DFT results

V6SnO12 (space group R-3, #148); r2SCAN+U; computed width of the forbidden gap in the insulating spin sub-band 4.08 eV
InCu2F6 (space group C2/m, #12); r²SCAN; computed width of the forbidden gap in the insulating spin sub-band 1.44 eV
cubic double perovskite OsBa2NaO6; r²SCAN; computed width of the forbidden gap in the insulating spin sub-band 1.70 eV
MnGeTe3 (space group R-3, #148); r2SCAN+rVV10; computed width of the forbidden gap in the insulating spin sub-band 0.81 eV